Simulation summary

compound  case  method  remark  result
initially clean anatase TiO$_2$(101) after adsorption of 7.8 HBr/nm²  1.16 nm² cell  r2SCAN+rVV10  a rebuilt layer, which a real surface needn't reach  mean net atomic charge (Bader) of added H with 1 O neighbours 0.63 e; mean length of the H-O bonds formed by added H with O coordination number 1 0.980 Å
ligand-exchange pathway from SiF$_4$ + SiH$_2$Cl$_2$ to SiClF$_3$ + SiH$_2$ClF in the gas phase  -  transition-state theory with Eckart tunneling on PBE0-D3(BJ)//ωB97X-D3(BJ)  not checked against measurements  log₁₀[k$_∞$(100 °C)/(cm³ molec⁻¹ s⁻¹)] -35.4; log₁₀[k$_∞$(200 °C)/(cm³ molec⁻¹ s⁻¹)] -30.8; log₁₀[k$_∞$(300 °C)/(cm³ molec⁻¹ s⁻¹)] -27.9; log₁₀[k$_∞$(400 °C)/(cm³ molec⁻¹ s⁻¹)] -25.7
(2×1)-reconstructed Si(100) surface with each dimer atom capped by one H  C atom (in C7H7O; bonded to H and 2 C; one of 5 alike) of reacted benzaldehyde (turned into C7H7O (with H from the slab, on Si)), coverage 0.85 per nm²  r2SCAN ΔSCF on r2SCAN+rVV10 geometries  not checked against measurements; other products may be lower  core-level C 1s binding-energy shift (relative to C bonded to H and 2 C in gaseous benzaldehyde, 1.39 and 1.39 Å from its heavy neighbours) -1.69 eV; initial-state part of the C 1s shift (relative to C bonded to H and 2 C in gaseous benzaldehyde, 1.39 and 1.39 Å from its heavy neighbours) -0.41 eV; final-state (screening) part of the C 1s shift (relative to C bonded to H and 2 C in gaseous benzaldehyde, 1.39 and 1.39 Å from its heavy neighbours) -1.28 eV
Hf$_{0.5}$Zr$_{0.5}$O$_2$ in the polar orthorhombic Pca2_1 phase  (111) film at +2% biaxial strain, one quasi-random Hf16Zr16O64 cell  LDA  not checked against measurements  mean static relative permittivity at constant strain 24.9; static relative permittivity ε$_r$ along the film normal at constant strain 23.6; mean optical dielectric constant 5.32; static k value along the long a-axis at fixed strain 21.4; static dielectric constant along b at fixed strain 27.6; low-frequency dielectric constant along [001], the polar axis, at constant strain 25.8